Calculated properties

compound & symmetry & case & functional & remark & enthalpy of formation [eV/atom] & experiment \\
\hline
RuGe & P6₃/mmc & starting prototype: NiAs & MACE-MPA-0 (machine-learned potential) & doubtful: it relaxed to a cell whose proportions differ from the given one's by over 8% & -0.21 & - \\
GaAlSe3 & R-3 & - & PBE & - & -0.60 & - \\
InAl₃AsBi₃ & Cm & - & r2SCAN & - & -0.11 & - \\
Hf₂Ti₂S₇Se & Cm & - & PET-MAD-S 1.6 (machine-learned potential) & - & -1.64 & - \\
VCo₃Si₈ & Cmmm & - & PBEsol & - & -0.39 & - \\
Sn2Si3 & Imm2 & - & PET-OMAD-S (machine-learned potential) & - & 0.13 & - \\
arsenic triselenide & P2₁/c & - & PBE+D3 & - & -0.10 & formation enthalpy -102.5 kJ/mol (monoclinic, 298.15 K) \\
KLaHfPbO₆ & F-43m & - & BLYP & doubtful: it includes the strain energy of another functional's geometry & -2.36 & - \\
RbSn₂AsBr₂ & P-6m2 & - & rev-vdW-DF2 & - & -0.87 & - \\
W2Mo2SeTe7 & P3m1 & - & PBE & doubtful: it includes the strain energy of another functional's geometry & -0.22 & - \\
Ge2SSe & Pmn21 & - & rev-vdW-DF2 & - & -0.32 & - \\
delafossite PtCoO₂ & - & - & SCAN & doubtful: it includes the strain energy of another functional's geometry & -1.23 & - \\
Ru2FeNiSi8 & R3m & - & vdW-DF-cx & doubtful: it includes the strain energy of another functional's geometry & -0.33 & - \\
PbPtF₆ & R-3m & - & SevenNet-l3i5 (machine-learned potential) & - & -1.81 & - \\
Rb2AuGaH6 & Fm-3m & - & PBE & doubtful: it includes the strain energy of another functional's geometry & 0.00 & - \\
Li3CaMnP3 & R-3 & - & PBE & - & -0.64 & - \\
HfTi₂NbSi₈ & Amm2 & - & r²SCAN+rVV10 & doubtful: it includes the strain energy of another functional's geometry & -0.53 & - \\
In₇AlN₈ & Pm & - & LDA & doubtful: it includes the strain energy of another functional's geometry & -0.36 & - \\
BaCoNiF₆ & Cc & - & PBE+U & - & -2.99 & - \\
copper gallium sulfide & P3m1 & - & LDA & doubtful: it includes the strain energy of another functional's geometry & -0.64 & - \\
PtPdNi₂ & Cm & ferromagnetic configuration & LAK & doubtful: it includes the strain energy of another functional's geometry & -0.04 & - \\
HfTaO₄ & P2₁/c & - & LDA & - & -3.47 & - \\
PbSnSSe & R3m & - & MACE-MPA-0 (machine-learned potential) & - & -0.48 & - \\
BiGaN₂ & R-3m & - & PBE & doubtful: it includes the strain energy of another functional's geometry & 0.58 & - \\
K₂WAgI₆ & Fm-3m & - & PBEsol & - & -0.60 & - \\
Hf₂TiSe₆ & Immm & - & SevenNet-0 (machine-learned potential) & doubtful: it relaxed to a cell whose proportions differ from the given one's by over 8% & -1.06 & - \\
ZnAl₂SnO₆ & P-3m1 & - & LDA & doubtful: it includes the strain energy of another functional's geometry & -2.40 & - \\
Ba₂ZrSnO₆ & P4/mmm & - & PBE & - & -2.77 & - \\
LiNd₂AgP₄ & P-4m2 & - & PBE & - & -0.88 & - \\
Co₃Ga₂Sn₂ & Cm & - & PBE & - & -0.07 & - \\
LaCo2GeSi & I4mm & - & SCAN & doubtful: it includes the strain energy of another functional's geometry & -0.62 & - \\
Pb2SnS4 & Ama2 & - & PBE & - & -0.44 & - \\